DFT results

SnP2O7 (stannic pyrophosphate) [#2] by r2SCAN → static dielectric constant κ 5.7
As2 Ba1 [#7] by HSE06 + SOC → 600 K conductivity-to-relaxation-time ratio (undoped) 0.0026 ×10¹⁸ per Ω m s, 900 K conductivity-to-relaxation-time ratio (undoped) 0.061 ×10¹⁸ per Ω m s